When PdICl (Pca2$_1$, orthorhombic) is calculated with r2SCAN+rVV10, the computed band gap is 0.5 eV. We ran r2SCAN on Rb2HgZnF6 (Fm-3m) and found that its computed band gap is 2.3 eV. When SnO$_2$ (P$\bar{3}$1m, trigonal) is calculated with r2SCANh, the computed band gap is 2.5 eV. Measurements on SnO2 (P42/mnm) find a band gap of 3.6 eV (n-type). When Eu2ON (P4/mmm) is calculated with HSE06, the computed band gap is 0.0 eV. When Bi$_2$ScU (R$\bar{3}$m, rhombohedral) is calculated with PBE, the computed band gap is 0.0 eV. When Mg$_2$Si (Fm$\bar{3}$m, cubic) is calculated with evGW0, the computed band gap is 0.8 eV. Experimentally, it has a band gap of 0.77 eV (cubic). We ran PBE on CdSc$_3$N (Pm$\bar{3}$m, cubic) and found that its computed band gap is 0.0 eV. When Cu$_3$BaO$_4$ (Cmmm, orthorhombic) is calculated with r2SCAN+rVV10, the computed band gap is 0.6 eV.